DFT results

| Compound | Symmetry | Functional | Remark | Highest zone-center phonon [cm⁻¹] |
|---|---|---|---|---|
| SSb2SeTe | C2/m | rev-vdW-DF2 | without LO-TO splitting | 208 |